DFT results

[DD-RSH-CAM] Al3InP4 (#215), point defect W(In), an ordered alloy: distance from the W atom to its nearest neighbour, P (charge +2) = 2.35 Å, displacement of the W atom from the lattice site (charge +2) = 0.02 Å, distance from the W atom to its nearest neighbour, P (charge +1) = 2.37 Å, displacement of the W atom from the lattice site (charge +1) = 0.02 Å, distance from the W atom to its nearest neighbour, P (charge 0) = 2.40 Å, displacement of the W atom from the lattice site (charge 0) = 0.07 Å